{"formula": "Cu", "sg": "Fm-3m", "case": "randomly placed Ti atoms on Cu sites, 5.8 per 100 lattice sites", "xc": "PBEsol", "minimum interatomic distance r_min for Ti-Ti pairs [angstrom]": 2.62, "d_min(Ti–Cu) [angstrom]": 2.51, "minimum interatomic distance r_min for Cu-Cu pairs [angstrom]": 2.46}